- MgMnAu2 (P4/mmm): DFT-r2SCAN ε1 at 633 nm -13, imaginary dielectric function ε2(633 nm) 15
- YIrZn (Pnma): DFT-r2SCAN ε1 at 633 nm 1.6, imaginary dielectric function ε2(633 nm) 25
- Sc5MgNi4 (P4/mmm): DFT-r2SCAN ε1 at 633 nm -0.71, imaginary dielectric function ε2(633 nm) 9.7
- CrNi2Pd (P4/mmm): DFT-r2SCAN ε1 at 633 nm -8.8, imaginary dielectric function ε2(633 nm) 18